{"compound": "amorphous porous organosilicate (SiCOH) with a 2:3 molar ratio of methyl groups to silicon (Si27C18O45H54 structural model)", "system": "reaction Si-O + HCl → Si-Cl + H-O of one molecule with one Si-O bond, at one 1.63 Å bond picked for a low transition state, with the attacked Si bonded to 3 O and 1 C, and the leaving O to 2 Si at an angle of 144° to the bond, in the product", "method": "r2SCAN+rVV10", "remark": "the glass is a bond-switching model", "Bader atomic charge Q of the attacked silicon centre [e]": 3.08, "Bader charge q(O) of the leaving atom [e]": -1.46, "q_Bader(Cl of the molecule) [e]": -0.77, "Bader charge on the transferred H atom [e]": 0.64}
{"compound": "hydrogenated amorphous silicon carbide (SiC:H) with 42% H (modelled as Si40C44H60)", "system": "reaction Si-Si + H2 → Si-H + H-Si of one molecule with one Si-Si bond, at one 2.29 Å bond picked for a low transition state, with the attacked Si bonded to 2 C and 2 Si, and the leaving Si to 1 H, 2 C and 1 Si at angles of 94°, 107° and 116° to the bond, at the transition state", "method": "r2SCAN+rVV10", "remark": "the glass is a bond-switching model; other bonds change too", "Bader atomic charge Q of the attacked silicon centre [e]": 1.44, "Bader charge q(Si) of the leaving atom [e]": 2.19, "AIM charge on the attacking hydrogen atom from the reactant molecule [e]": -0.16, "Bader charge on the transferred H atom [e]": -0.39}
{"compound": "amorphous Si36N22C28H54 (SiCN:H, [H] = 39 at.%)", "system": "reaction Si-CH3 + H2S → Si-SH + CH4 of one molecule with one Si-CH3 bond, at one 1.85 Å bond picked as typical, with the attacked Si bonded to 1 H, 2 N and 1 C, and the leaving C to 3 H and 1 Si at angles of 110°, 111° and 111° to the bond, before the molecule comes", "method": "r2SCAN+rVV10", "remark": "the glass is a bond-switching model", "Bader atomic charge Q of the attacked silicon centre [e]": 2.93, "Bader charge q(C) of the leaving atom [e]": -0.78}
{"compound": "amorphous Si46N32C26H28 (SiCN:H, [H] = 21 at.%)", "system": "reaction Si-N + HF → Si-F + H-N of one molecule with one Si-N bond, at one 1.79 Å bond picked as typical, with the attacked Si bonded to 3 N and 1 C, and the leaving N to 3 Si at angles of 116° and 120° to the bond, in the product", "method": "r2SCAN+rVV10", "remark": "the glass is a bond-switching model; the attacked bond doesn't fully break", "Bader atomic charge Q of the attacked silicon centre [e]": 3.04, "Bader charge q(N) of the leaving atom [e]": -2.04, "q_Bader(F of the molecule) [e]": -0.88, "Bader charge on the transferred H atom [e]": 0.46}
{"compound": "a-SiOCN (11 at.% H, Si40O40N18C10H14 supercell)", "system": "reaction Si-C + HF → Si-F + H-C of one molecule with one Si-C bond, at one 1.86 Å bond picked as typical, with the attacked Si bonded to 2 O, 1 N and 1 C, and the leaving C to 2 H and 2 Si at angles of 109°, 110° and 112° to the bond, in the product", "method": "r2SCAN+rVV10", "remark": "the glass is a bond-switching model", "Bader atomic charge Q of the attacked silicon centre [e]": 3.22, "Bader charge q(C) of the leaving atom [e]": -0.73, "q_Bader(F of the molecule) [e]": -0.87, "Bader charge on the transferred H atom [e]": 0.09}
{"compound": "OH-containing amorphous SiO2 (OH/Si molar ratio 1/6, cell composition Si36O75H6)", "system": "reaction Si-OH + H2 → Si-H + H2O of one molecule with one Si-OH bond, at one 1.62 Å bond picked as typical, with the attacked Si bonded to 4 O, and the leaving O to 1 H and 1 Si at an angle of 116° to the bond, with the molecule beside it, before it reacts", "method": "r2SCAN+rVV10", "remark": "the glass is a bond-switching model", "Bader atomic charge Q of the attacked silicon centre [e]": 3.26, "Bader charge q(O) of the leaving atom [e]": -1.44, "AIM charge on the attacking hydrogen atom from the reactant molecule [e]": 0.00, "Bader charge on the transferred H atom [e]": 0.00}
{"compound": "non-crystalline SiO2", "system": "reaction Si-O + H2S → Si-SH + H-O of one molecule with one Si-O bond, at one 1.64 Å bond picked for a low product, with the attacked Si bonded to 4 O, and the leaving O to 2 Si at an angle of 128° to the bond, with the molecule beside it, before it reacts", "method": "r2SCAN+rVV10", "remark": "a learned potential made the glass", "Bader atomic charge Q of the attacked silicon centre [e]": 3.25, "Bader charge q(O) of the leaving atom [e]": -1.63, "q_Bader(S of the molecule) [e]": 0.06, "Bader charge on the transferred H atom [e]": -0.01}